## glassy InGaZnO4, In atom (bonded to 6 O; 3.88 Å from the defect) at interstitial H (charge +1; as a hydroxyl; nearest metals Ga at 2.5 Å, In at 2.7 Å, In at 2.8 Å, Ga at 3.1 Å and In at 3.1 Å)
r²SCAN results
remark: not checked against measurements; a learned potential made the glass; without the cell's charged background, about 0.2 eV higher per unit of positive charge; with the core hole its sign may differ
initial-state chemical shift of the In 1s binding energy from its mean in the defect-free film: -0.14 eV
initial-state ΔBE(In 1s) vs. the same atom without the defect: -0.01 eV